| Crystal | Symmetry | Case | Method | Remark | Fraction of the mode's kinetic energy localized on the defect's P atom | Fraction of the mode's kinetic energy on one P atom 2.27 Å from the defect P (largest among 3 such atoms) | Proportion of the mode's vibrational kinetic energy localised on one P neighbour 2.27 Å from the P of the defect (2nd highest of 3 such neighbours) | KE_atom/KE_mode for P at 2.27 Å from the defect P (rank 3 of 3 such atoms, largest share first) | Modal KE fraction (nearby In, maximum of 4 values) | Fraction of the mode's kinetic energy on a nearby In atom (2nd largest contribution among 4 such atoms) |
|---|---|---|---|---|---|---|---|---|---|---|
| cubic InP | No. 216 | interstitial hydrogen adjacent to phosphorus on the indium site, charge +1, C3v symmetry, local vibrational mode: the 9th highest of 9 found about its light atoms, 2-fold degenerate, in a phonon gap | DFT (r2SCAN) | further local modes may be missing | 0.22 | 0.09 | 0.09 | 0.09 | 0.04 | 0.04 |